Computed values

Within r2SCAN+rVV10, InP3Rb6S14 (C2/c) is found to have a principal EFG component Vzz at the In site of 7.15 ×10²¹ V/m², an indium electric field gradient (EFG) asymmetry parameter of 0.21, an absolute value of eQV_zz/h at the indium nucleus of 134 MHz and an In NQR frequency ν_NQR (highest line) of 22.2 MHz.